First-principles data

Crystal & Space group & Case & Functional & Remark & Result \\
\hline
cubic elemental silicon & No. 227 & Zr_Si at the 90° Shockley partial, Burgers vector 1/6⟨112⟩, line along ⟨110⟩, glide plane (111), core structure: glide set, with the double-period reconstruction, one defect per 15.4 Å of line & DFT-r2SCAN & - & nearest-neighbour distance of Zr in the bulk, charge state 0 2.54 Å; net charge on the zirconium atom from Löwdin population analysis, for the bulk defect with total charge 0 0.62 e; defect-induced volume change upon relaxation in the bulk, charge 0 6.6 Å³ \\
polar orthorhombic (Pca21) HfO2 with C on 1.56% of the anion sites and compensating vacancies on 1.56% of the O sites & - & stress-free, Hf32CO62 cell & DFT-PBEsol & not checked against measurements & Hill-averaged bulk modulus 222 GPa; Hill shear modulus, GH 106 GPa \\
the reaction CH2C* → CH2* + C* on Co/Si-terminated CoSi2(110) & - & - & harmonic transition-state theory on optB88-vdW//rev-vdW-DF2 & the same calculation in rev-vdW-DF2 missed its lab check on barriers & log10 of the forward rate constant in s⁻¹ at 200 °C -3.0; log10 of the forward rate constant in s⁻¹ at 300 °C -0.2; log10 of the forward rate constant in s⁻¹ at 400 °C 1.8; log10 of the reverse rate coefficient in s⁻¹ per surface site at 300 °C, for unit coverages of the reacting species 1.5 \\
BSG (Si30B8O72, B:Si = 4:15) & - & reaction B-O + H2 → B-H + H-O of one molecule with one B-O bond, at a single typical bond 1.37 Å long, where the attacked boron has 3 B–O bonds and the leaving oxygen has 1 O–B and 1 O–Si bonds 118° apart & PBE0-D3(BJ) on r2SCAN+rVV10 geometries & the glass is a bond-switching model & calculated Eg(Γ) before the molecule arrives 8.28 eV; calculated cell bandgap at the Γ point with the molecule adjacent, prior to reaction 8.21 eV \\